Computed values

r²SCAN+rVV10 run on ilmenite-type ZnSnO3 (space group R-3) finished: formation energy = -1.79 eV/atom
r²SCAN+rVV10 run on Sn3PbTe4 (space group No. 221) finished: formation energy = -0.33 eV/atom
r2SCAN run on rock salt AmO finished: formation energy = -2.79 eV/atom
r2SCAN run on Al6HgSr4O14 (space group No. 136) finished: formation energy = -3.06 eV/atom
r²SCAN+U run on Cu3AsO3 (space group No. 161), spin-paired calculation finished: formation energy = -0.79 eV/atom
r²SCAN+rVV10 run on BeB2C4N2 (space group No. 164) finished: formation energy = -0.40 eV/atom
PBEsol run on PtIr2O6 (space group P42/mnm) finished: formation energy = -0.76 eV/atom
HSE06+D3 run on NF3 (space group No. 198) finished: formation energy = -0.51 eV/atom
r2SCAN run on ZnHfN2 (space group Pna21) finished: formation energy = -1.12 eV/atom
HSE06 run on GaInCu2O4 (space group No. 164) finished: formation energy = -1.27 eV/atom
r²SCAN+rVV10 run on Pd3CuO4 (space group No. 58) finished: formation energy = -0.68 eV/atom
r²SCAN+U run on FeF4 (space group No. 43) finished: formation energy = -2.07 eV/atom
r²SCAN+U run on V5Ta3O20 (space group No. 1) finished: formation energy = -2.65 eV/atom
PBEsol run on Be4Hf3ScGe4 (space group No. 187) finished: formation energy = -0.61 eV/atom
r²SCAN+rVV10 run on InLiSe2 (space group No. 141) finished: formation energy = -0.95 eV/atom
HSE06 run on tetragonal SiS2 (space group I-42d) finished: formation energy = -0.71 eV/atom; vs measured: SiS2 (Ibam): formation enthalpy = -250.6 kJ/mol (298 K)